Relaxed structures from a DFT study of the aqueous equilibrium [Fe(C3H4N2)(H2O)5]²⁺ + C3H4N2 ⇌ [Fe(C3H4N2)2(H2O)4]²⁺ + H2O; ligand, in any protonation state: imidazole

They can include metastable forms and fragments. Learned potentials proposed many of the starting structures.

A dissolved species (6 C, 1 Fe, 16 H, 4 N and 4 O atoms, charge +2, quintet), relaxed in B3LYP-D4 in a continuum of water:
31
pbc="F F F"
Fe 0.775 0.605 0.262
C -2.616 0.683 -2.393
C -2.019 0.48 -1.175
N -0.67 0.762 -1.281
C -0.453 1.126 -2.539
N -1.606 1.09 -3.238
H -3.644 0.576 -2.729
H -2.463 0.152 -0.238
H 0.503 1.418 -2.968
C -0.88 -3.27 1.206
C -0.276 -2.366 0.369
N -0.08 -1.178 1.049
C -0.558 -1.36 2.274
N -1.047 -2.61 2.404
H -1.199 -4.299 1.062
H 0.026 -2.488 -0.668
H -0.568 -0.624 3.076
O 1.826 2.423 -0.374
O -0.43 1.882 1.591
O 2.328 0.536 1.836
O 2.228 -0.47 -1.02
H 2.114 -0.332 -1.974
H 2.686 2.291 -0.805
H 3.233 0.716 1.535
H -0.337 2.84 1.464
H -1.466 -2.997 3.248
H -1.707 1.325 -4.224
H 1.982 3.097 0.308
H -0.326 1.739 2.545
H 2.264 -1.434 -0.906
H 2.38 -0.314 2.303

A dissolved species (6 C, 1 Fe, 14 H, 4 N and 3 O atoms, charge +2, quintet), relaxed in B3LYP-D4 in a continuum of water:
28
pbc="F F F"
Fe -0.434 0.638 0.388
C -1.435 -3.509 0.188
C -0.672 -2.453 0.617
N -1.189 -1.28 0.094
C -2.246 -1.623 -0.637
N -2.423 -2.957 -0.599
H -1.367 -4.578 0.367
H 0.207 -2.457 1.257
H -2.892 -0.944 -1.19
C 3.186 1.629 -1.616
C 1.82 1.548 -1.539
N 1.472 1.008 -0.312
C 2.609 0.765 0.339
N 3.657 1.129 -0.42
H 3.851 1.989 -2.396
H 1.071 1.838 -2.271
H 2.698 0.338 1.334
O -1.591 2.09 1.362
O 0.271 0.107 2.389
O -1.454 1.373 -1.401
H -1.792 1.983 2.307
H 0.43 0.832 3.014
H -1.384 0.831 -2.203
H -3.165 -3.467 -1.075
H -1.24 2.277 -1.681
H -0.218 -0.566 2.889
H -2.404 2.418 0.943
H 4.636 1.046 -0.15

A dissolved species (6 C, 1 Fe, 16 H, 4 N and 4 O atoms, charge +2, quintet), relaxed in B3LYP-D4 in a continuum of water:
31
pbc="F F F"
Fe -0.861 -0.417 0.16
C 0.593 0.825 -3.703
C -0.114 -0.008 -2.873
N 0.014 0.439 -1.571
C 0.784 1.52 -1.612
N 1.15 1.781 -2.883
H 0.748 0.823 -4.779
H -0.699 -0.889 -3.122
H 1.09 2.124 -0.76
C 2.498 -0.239 2.872
C 1.621 -0.899 2.047
N 0.713 0.007 1.53
C 1.034 1.193 2.034
N 2.106 1.082 2.846
H 3.345 -0.58 3.46
H 1.584 -1.956 1.795
H 0.525 2.134 1.836
O -2.689 -0.979 -0.946
O -1.937 1.444 0.667
O -0.061 -2.409 -0.392
O -1.914 -1.395 1.831
H 1.74 2.557 -3.179
H 2.547 1.848 3.351
H -3.036 -0.305 -1.552
H -2.63 -1.79 -1.476
H -1.87 1.767 1.58
H -2.887 1.437 0.469
H 0.907 -2.481 -0.428
H -0.37 -2.737 -1.252
H -2.592 -2.045 1.581
H -1.341 -1.851 2.468

A dissolved species (6 C, 1 Fe, 16 H, 4 N and 4 O atoms, charge +2, quintet), relaxed in B3LYP-D4 in a continuum of water:
31
pbc="F F F"
Fe -0.556 0.444 -0.67
C -0.647 0.404 3.656
C -0.589 1.048 2.445
N -0.686 0.115 1.429
C -0.8 -1.071 2.015
N -0.778 -0.934 3.357
H -0.606 0.768 4.679
H -0.486 2.111 2.242
H -0.895 -2.029 1.508
C 3.289 -1.469 -0.451
C 2.307 -0.633 0.015
N 1.259 -0.623 -0.887
C 1.599 -1.437 -1.879
N 2.818 -1.964 -1.648
H 4.259 -1.751 -0.049
H 2.281 -0.046 0.929
H 1.001 -1.662 -2.759
O -0.665 0.887 -2.821
O -2.437 1.601 -0.551
O 0.569 2.336 -0.439
O -1.778 -1.34 -1.103
H -2.514 2.344 -1.172
H -1.407 0.51 -3.321
H 0.219 2.984 0.193
H -2.169 -1.393 -1.989
H -0.85 -1.695 4.03
H 0.724 2.835 -1.257
H -2.627 1.978 0.324
H -2.507 -1.525 -0.489
H 3.305 -2.618 -2.26
H -0.632 1.822 -3.079

A dissolved species with 12 outer waters (6 C, 1 Fe, 40 H, 4 N and 16 O atoms, charge +2, quintet), relaxed in B3LYP-D4 in a continuum of water:
67
pbc="F F F"
Fe 0.77 0.3 0.05
C 0.582 0.34 4.379
C 0.973 0.887 3.18
N 0.718 -0.016 2.164
C 0.192 -1.089 2.748
N 0.097 -0.913 4.079
H 0.614 0.722 5.396
H 1.416 1.861 2.989
H -0.133 -1.993 2.242
C 4.628 -1.438 -0.76
C 3.816 -0.522 -0.135
N 2.498 -0.84 -0.398
C 2.517 -1.926 -1.165
N 3.784 -2.315 -1.403
H 5.709 -1.541 -0.799
H 4.087 0.334 0.476
H 1.644 -2.441 -1.56
O 0.622 0.76 -2.146
O -1.033 1.583 0.073
O 1.936 2.166 0.261
O -0.615 -1.383 -0.248
H -0.821 2.435 -0.367
H -0.035 0.161 -2.572
H 1.564 2.8 0.891
H -0.922 -1.423 -1.178
H -0.345 -1.595 4.723
H 2.148 2.697 -0.547
H -1.421 1.757 0.963
H -1.428 -1.265 0.302
H 4.068 -3.132 -1.973
H 0.244 1.671 -2.208
O -0.317 3.325 -1.892
H -1.026 3.486 -2.555
H 0.51 3.759 -2.172
O -4.958 -0.378 -0.286
H -5.383 -1.144 -0.705
H -5.685 0.126 0.113
O -2.601 3.16 -3.42
H -3.277 3.844 -3.306
H -2.896 2.407 -2.855
O -1.401 -0.916 -2.873
H -2.123 -0.284 -2.62
H -1.667 -1.341 -3.702
O -3.05 -3.012 3.19
H -2.985 -2.255 2.556
H -3.997 -3.105 3.378
O -2.785 -0.954 1.388
H -3.583 -0.779 0.842
H -2.593 -0.105 1.843
O -3.015 0.955 -1.785
H -2.358 1.137 -1.073
H -3.781 0.547 -1.325
O -1.47 -2.83 5.431
H -1.072 -3.703 5.569
H -2.063 -2.937 4.645
O -2.175 1.548 2.54
H -1.513 1.579 3.251
H -2.895 2.131 2.828
O 2.501 3.561 -2.04
H 3.224 4.205 -2.001
H 2.857 2.784 -2.538
O 4.492 -4.561 -2.997
H 5.017 -5.238 -2.541
H 5.026 -4.323 -3.772
O 3.136 1.126 -3.168
H 2.253 0.85 -2.823
H 3.778 0.692 -2.584
